DFT results

Task: estimate the DD-PBE0 on HSE06 geometries result for zinc at a substitutional site (Zn_{Si}) in Si-I (charge -1, spin 1/2, about Cs symmetry, nucleus: Si with 4 Si at 2.35 to 2.36 Å, 5.98 Å from the atom with the most spin) (remark: the isotropic part lacks core polarization).
Answer: isotropic ²⁹Si hyperfine coupling a -7.80 MHz and axial ²⁹Si hyperfine coupling b (A∥ = a + 2b) -3.42 MHz